At the RPBE//rev-vdW-DF2 level, isomerization of cyclic CCCHCHCH(ads) to CCHCHCHC(ads) over Al/Rh-terminated RhAl (110) shows an E<sub>a</sub> from the adsorbed reactant of 0.93 eV.

According to r2SCAN + SOC + Boltzmann transport with a constant mean free path, CaCu5-type SrPt<sub>5</sub> (r²SCAN geometry) (remark: not checked against measurements) has a transverse Lorentz-force magnetoresistance Δρ/ρ (mean over three axes, B × MFP = 100 T nm) of 1.7 %, a transverse Lorentz-force magnetoresistance Δρ/ρ (mean over three axes, B × MFP = 1000 T nm) of 48 %, a longitudinal orbital MR (three-axis average, field × mean free path = 100 T nm) of 0.55 % and a longitudinal orbital MR (three-axis average, field × mean free path = 1000 T nm) of 10 %.

At the ωB97M-V//ωB97X-D3(BJ) level, the gas-phase dissociative ionization e⁻ + Te(OH)(OiPr) → Te(OH) + OiPr⁺ (rearranged) + 2 e⁻ (remark: not checked against measurements) shows a 0 K thermochemical threshold energy of 7.96 eV.

According to B2GP-PLYP-D3(BJ)//ωB97X-D3(BJ), the gas-phase dissociative ionization e⁻ + CF3CH2CF3 → CF3CH2⁺ (rearranged) + CF3 + 2 e⁻ (parent molecule: 1,1,1,3,3,3-hexafluoropropane) (remark: this method's mean absolute error is over its lab check's limit) has a 0 K thermochemical threshold energy of 13.05 eV.

According to HISS, amorphous InGaZnO<sub>4</sub> (quenching rate = 270 K/ps) with one O atom replaced by F (where the host O had bonds of 1.89 Å to Ga and 2.04, 2.04 and 2.10 Å to Zn, Fermi level at the bottom of the conduction band, with respect to 1/2 F<sub>2</sub> and 1/2 O<sub>2</sub>) (remark: a learned potential made the glass; not checked against measurements; one site in one model; may include the glass's own relaxation; includes a lasting rearrangement of the glass) has a defect formation energy E^f[X^q] for q = -1 of -0.20 eV.

At the DFT (r2SCAN) level, an In atom (bonded to 6 O; 3.62 Å from the defect) at an O vacancy holding one H (charge +1; as H on metal; the missing O was bonded to 3 In; nearest metals In at 1.6 Å, In at 2.2 Å, In at 2.4 Å, In at 3.1 Å and In at 3.8 Å) in a-In<sub>2</sub>O<sub>3</sub> (remark: such values missed their lab check, which had only other elements; a learned potential made the glass; includes a lasting rearrangement of the glass) shows a ¹¹⁵In NQCC (C_Q) of 203 MHz and an electric field gradient asymmetry parameter of 0.52.

According to r2SCAN+rVV10, La in place of Hf paired with a vacancy of O at the 180° domain wall on (110) in polar orthorhombic (Pca21) Hf0.5Zr0.5O2 (with the tetragonal pattern reversed and the polar layers in register, cations ordered in planes that alternate along c, charge +1, defect at (0, 0, 0) and (0.25, -0.25, 0.25) of the non-polar parent's cell, 3-fold O site, one defect per 74 Å² of wall, wall moving with oxygen crossing the cation plane) (remark: not checked against measurements; depends on the cell's width) has a domain-wall motion barrier without the defect, for the same wall area of 0.245 eV.

At the DFT (r2SCAN) level, an O atom (bonded to 1 Ga and 2 Zn; 3.03 Å from the defect) at an O vacancy (charge 0; the missing O was bonded to 1 Ga and 3 Zn; nearest metals Zn at 1.3 Å, Zn at 1.6 Å, Zn at 1.8 Å, Ga at 2.3 Å and Zn at 3.3 Å) in amorphous Ga-Zn oxide (Ga:Zn = 1:5) (remark: such values missed their lab check; a learned potential made the glass) shows a ¹⁷O C_Q of -4.46 MHz and an electric field gradient asymmetry parameter of 0.77.

At the rev-vdW-DF2 level, SiH(CH<sub>3</sub>)<sub>2</sub>* on Ni(111) (remark: this method missed its lab check) shows a reaction energy to form it from the gases CH<sub>4</sub>, SiH<sub>4</sub> and H<sub>2</sub> of -1.08 eV.

According to transition-state theory on HSE06-D3(BJ)//r2SCAN+rVV10, the reaction [C5H7O2]* + Hf(MeCp)2Me(OMe) → Me* + [C5H7O2]Hf(MeCp)2(OMe) (Hf(MeCp)2Me(OMe) = methoxo(methyl)bis(methylcyclopentadienyl)hafnium) at a full inhibitor layer of acetylacetone (enol) (bound by Hacac + NH2* → C5H7O2* + NH3; 3.4 per nm²) on a-Si<sub>3</sub>N<sub>4</sub> with 4.3 NH<sub>2</sub>/nm² and 4.3 NH/nm² (supercell area 1.16 nm², p<sub>gas</sub> = 10 Pa) (remark: not checked against measurements; from a constrained structure, not a true saddle; its edge-sharing tetrahedra may be unusually reactive; one patch of a glass that a learned potential made; the final products' energy is unknown; the slab has a lower form; with estimated vibrations) has a log10 of the net turnover frequency in s⁻¹ at 150 °C, neglecting competing reactions of -69.0, a log10 of the net turnover frequency in s⁻¹ at 250 °C, neglecting competing reactions of -56.8 and a log10 of the net turnover frequency in s⁻¹ at 350 °C, neglecting competing reactions of -48.5.

According to optB86b-vdW on r2SCAN geometries, migration of the aluminum interstitial in WN (tungsten mononitride) [Pm-3m, No. 221] (remark: not checked against measurements; a structure wasn't relaxed in its final electronic state) has a migration barrier in all three dimensions of 7.25 eV and a dissolution energy of Al at the rate-limiting saddle point (reference: bulk aluminum) of 5.60 eV.

According to PBEsol on rescaled r2SCAN geometries, a freestanding [0001]-oriented nanowire, 1 nm in diameter, of Os (osmium) [P6<sub>3</sub>/mmc, No. 194] (periodic cell containing 24 atoms) (remark: this method missed its lab check on elements' work functions) has a Φ of 4.98 eV.